First-principles data

rev-vdW-DF2 predicts that Al(EtCp) adsorbed on Al-terminated Ni2Al3(10-11) has a zero-point energy change on adsorption of 0.01 eV, a net Bader charge on the adsorbate of -0.06 e, a work function change on adsorption (one adsorbate per 1.21 nm²) of -0.12 eV and a highest harmonic wavenumber of the adsorbate of 3151 cm-1.